{"formula": "neutral He atom interacting with a neutral Sc atom in vacuum", "case": "lowest electronic state found, relative to the separate atoms", "xc": "scalar-relativistic MP2", "remark": "not checked against measurements", "E_int at R = 0.6 Å [eV]": 79.45, "E_int at R = 0.7 Å [eV]": 51.29, "E_int at R = 0.8 Å [eV]": 34.64, "E_int at R = 0.9 Å [eV]": 23.70, "E_int at R = 1 Å [eV]": 16.14, "E_int at R = 1.1 Å [eV]": 10.88}
{"formula": "neutral B atom interacting with a neutral Sr atom in vacuum", "case": "lowest electronic state found, relative to the separate atoms", "xc": "scalar-relativistic ωB97M-V", "remark": "not checked against measurements", "E_int at R = 0.9 Å [eV]": 68.75, "E_int at R = 1 Å [eV]": 43.94, "E_int at R = 1.1 Å [eV]": 28.38, "E_int at R = 1.2 Å [eV]": 18.73, "E_int at R = 1.3 Å [eV]": 12.74, "E_int at R = 1.4 Å [eV]": 8.935}